Calculated properties

Sr₃Cu₂Ga₄ (C2/m) by r2SCAN meta-GGA → Cu 3d orbital occupancy per atom 9.8, copper 3d band centre (filled states only, Fermi level at zero) -2.94 eV, Ga 4s orbital occupancy per atom 1.4, gallium 4s band centre (filled states only, Fermi level at zero) -6.15 eV, Ga 4p orbital occupancy per atom 2.7, gallium 4p band centre (filled states only, Fermi level at zero) -1.86 eV
SrLaAuSeS₂ (Cmcm) by r2SCAN+rVV10 → La 5d orbital occupancy per atom 1.9, La 4f orbital occupancy per atom 0.2, band center ε_4f − E_VBM of occupied La states -1.38 eV, Au 5d orbital occupancy per atom 9.6, band center ε_5d − E_VBM of occupied Au states -3.71 eV, Se 4p orbital occupancy per atom 4.9
Ti₆O (Cmmm) by r2SCAN meta-GGA → Ti 3d orbital occupancy per atom 2.9, titanium 3d band centre (filled states only, Fermi level at zero) -1.44 eV, O 2p orbital occupancy per atom 4.9, oxygen 2p band centre (filled states only, Fermi level at zero) -7.39 eV
PbMo₂O₅(SeO₃)₂ (P1̄) by r2SCAN+rVV10 → Se 4p orbital occupancy per atom 2.1, band center ε_4p − E_VBM of occupied Se states -5.02 eV, O 2p orbital occupancy per atom 4.8, band center ε_2p − E_VBM of occupied O states -2.92 eV
Mg2Ag5Ga5 (C2/m) by r2SCAN meta-GGA → Ag 4d orbital occupancy per atom 9.8, silver 4d band centre (filled states only, Fermi level at zero) -5.38 eV, Ga 4s orbital occupancy per atom 1.4, gallium 4s band centre (filled states only, Fermi level at zero) -6.12 eV, Ga 4p orbital occupancy per atom 2.5, gallium 4p band centre (filled states only, Fermi level at zero) -3.56 eV
La₃Ni₆Zn₂ (Im3̄m) by r2SCAN meta-GGA → La 5d orbital occupancy per atom 2.7, lanthanum 5d band centre (filled states only, Fermi level at zero) -2.56 eV, La 4f orbital occupancy per atom 0.2, lanthanum 4f band centre (filled states only, Fermi level at zero) -1.93 eV, Ni 3d orbital occupancy per atom 8.9, nickel 3d band centre (filled states only, Fermi level at zero) -1.87 eV
Cu₃GaTe₄ (Pmn2₁) by r2SCAN+rVV10 → Cu 3d orbital occupancy per atom 9.7, copper 3d band centre (filled states only, Fermi level at zero) -2.56 eV, Ga 4s orbital occupancy per atom 1.2, gallium 4s band centre (filled states only, Fermi level at zero) -7.03 eV, Ga 4p orbital occupancy per atom 1.9, Te 5s orbital occupancy per atom 1.8
CaIrInSn (C2/m) by r2SCAN meta-GGA → Sn 5s orbital occupancy per atom 1.5, tin 5s band centre (filled states only, Fermi level at zero) -7.74 eV, Sn 5p orbital occupancy per atom 2.9, tin 5p band centre (filled states only, Fermi level at zero) -3.29 eV